Computed values

1. Al_4 on clean C54 TiSi2(001), lowest form found, unreacted with the surface: PBEsol (remark: the same calculation in r2SCAN+rVV10 missed its lab check; rests on an intact structure that is metastable against reacting with the surface; the thin slab distorts; the surface is metastable, as it has a lower form) binding energy per atom against isolated adatoms (positive if bound) 0.44 eV, energy to detach one atom as an isolated adatom 0.50 eV
2. cubic diamond (C), Tc(C), charge 0, spin 1/2, about D2d symmetry, nucleus: C with 4 C at 1.52 to 1.54 Å, 5.06 Å from the atom with the most spin, mean of 4 alike: r2SCAN on HSE06 geometries (remark: in a test radical the isotropic part was over 25% off the all-electron value) isotropic ¹³C hyperfine coupling a 2.35 MHz, axial ¹³C hyperfine coupling b (A∥ = a + 2b) 0.26 MHz